Calculated properties

| Compound | Symmetry | Method | Remark | KCl–KBr mixing energy (Fm-3m endmembers as reference) [meV per atom] |
|---|---|---|---|---|
| cubic ordered KBr0.75Cl0.25 | #221 | HSE06 hybrid DFT | doubtful: it includes the strain energy of another functional's geometry | 6.622 |